With r2SCAN, we obtain for the Nb3Tc (114) surface [P4/mmm] a surface energy γ of 2.85 J m⁻².

Calculations on CdGeO3 ilmenite [R-3] with r2SCAN yield an electron effective mass for density of states calculations of 0.22 m0, a density of states effective mass of holes m_dh of 12.43 m0, a closest approach in energy of the next band to the lowest conduction band in the vicinity of the CBM of 4.16 eV, a minimum directional electron effective mass of 0.22 m0, a largest principal value of the conduction-band effective mass tensor of 0.23 m0 and an energy of the lowest opposite-spin conduction state above the conduction band minimum of 0.00 eV.